Calculated properties

compound & space group & case & method & volume per atom [Å3/atom] \\
\hline
Al3InP4 & P-43m & -0.5% biaxial strain in the (001) plane & SevenNet-l3i5 (machine-learned potential) & 22 \\